Within r2SCAN-L, potassium telluride [Fm-3m, no. 225] (+4.5% uniaxial strain along [001]) is found to have an energy relative to the unstrained structure of 5.522 meV atom⁻¹ and a uniaxial tensile stress (negative in compression) of 0.896 GPa.

Within PET-OMat-S (machine-learned potential), ZnCoMn2 [P4mm, no. 99] (-1.5% biaxial strain in the (100) plane) is found to have an energy relative to the unstrained structure of 1.276 meV atom⁻¹ and an average in-plane stress (σxx + σyy)/2 (tensile > 0) of -2.007 GPa.

Within AM05, GaZn2CuTe4 [I-42m, no. 121] (+0.8% biaxial strain in the (100) plane) is found to have an energy relative to the unstrained structure of 0.706 meV atom⁻¹ and an average in-plane stress (σxx + σyy)/2 (tensile > 0) of 0.521 GPa.

rock salt zinc oxide [Fm-3m, no. 225] (-1.5% uniaxial strain along [111]) was studied in DFT (r2SCAN), where its energy relative to the unstrained structure equals 1.673 meV atom⁻¹ and its uniaxial tensile stress (negative in compression) equals -3.642 GPa.

Within DFT-PBEsol, Zn4Hg2TeSSe4 [C2, no. 5] (+3.6% shear strain between [100] and [010]) is found to have an energy relative to the unstrained structure of 3.134 meV atom⁻¹ and a shear stress of 1.130 GPa.

stannous chloride [C2/m, no. 12] (+2.4% biaxial strain in the (100) plane, other dimensions held) was studied in r2SCAN+rVV10, where its energy relative to the unstrained structure equals 5.549 meV atom⁻¹ and its average in-plane stress (σxx + σyy)/2 (tensile > 0) equals 1.291 GPa.

AgNa2Cl3 [Immm, no. 71] (-1% biaxial strain in the (001) plane) was studied in DFT (r2SCAN), where its energy relative to the unstrained structure equals 0.733 meV atom⁻¹ and its average in-plane stress (σxx + σyy)/2 (tensile > 0) equals -0.544 GPa.

Sn2Pb3S4Se [R3m, no. 160] (+0.8% biaxial strain in the (0001) plane) was studied in PET-OMAD-S (machine-learned potential), where its energy relative to the unstrained structure equals 0.575 meV atom⁻¹ and its average in-plane stress (σxx + σyy)/2 (tensile > 0) equals 0.455 GPa.

ordered Sn0.25Si0.75 [Imm2, no. 44] (+0.8% uniaxial strain along [001]) was studied in DFT (r2SCAN), where its energy relative to the unstrained structure equals 0.639 meV atom⁻¹ and its uniaxial tensile stress (negative in compression) equals 1.096 GPa.

Within HSEsol, ordered Si0.5Ge0.375Sn0.125 [Cm, no. 8] (-2% biaxial strain in the (001) plane) is found to have an energy relative to the unstrained structure of 8.589 meV atom⁻¹ and an average in-plane stress (σxx + σyy)/2 (tensile > 0) of -3.066 GPa.

ordered HgSe0.75Te0.25 [R3m, no. 160] (+2.4% biaxial strain in the (11-20) plane) was studied in hybrid DFT (HSE06), where its energy relative to the unstrained structure equals 8.798 meV atom⁻¹ and its average in-plane stress (σxx + σyy)/2 (tensile > 0) equals 1.912 GPa.

Within DFT (LDA), wurtzite zinc selenide (+2% biaxial strain in the (11-20) plane, other dimensions held) is found to have an energy relative to the unstrained structure of 8.430 meV atom⁻¹ and an average in-plane stress (σxx + σyy)/2 (tensile > 0) of 2.929 GPa.

stannite-type SnHgCu2Te4 (+1.5% biaxial strain in the (001) plane) was studied in DFT (LDA), where its energy relative to the unstrained structure equals 2.205 meV atom⁻¹ and its average in-plane stress (σxx + σyy)/2 (tensile > 0) equals 0.861 GPa.

Within HSE03, AgTi [Pmma, no. 51] (+2.4% biaxial strain in the (010) plane, other dimensions held) (remark: doubtful) is found to have an energy relative to the unstrained structure of 14.62 meV atom⁻¹.

Within DFT-PBEsol, RbCsH4N2 [Pm, no. 6] (-1.5% biaxial strain in the (001) plane) is found to have an energy relative to the unstrained structure of 0.559 meV atom⁻¹ and an average in-plane stress (σxx + σyy)/2 (tensile > 0) of -0.383 GPa.

SnCdCu2SSe3 [Cm, no. 8] (+3% uniaxial strain along [010]) was studied in DFT-PBEsol, where its energy relative to the unstrained structure equals 4.343 meV atom⁻¹ and its uniaxial tensile stress (negative in compression) equals 2.013 GPa.